First-principles data

wurtzite aluminum nitride, Br_N center, +2 charge state, 1 × 10²⁰ defects per cm³, at 300 K within the relaxation time approximation, excluding scattering by free carriers / HSE06 (partly with r²SCAN force constants) + T-matrix and Boltzmann transport (remark: the same calculation in r2SCAN missed its lab check on dopants that give free carriers; the defect's scattering is probably a little low) / phonon frequency (below which 50% of the heat is carried): 2.9 THz / phonon mean free path (below which 50% of the heat is carried): 440 nm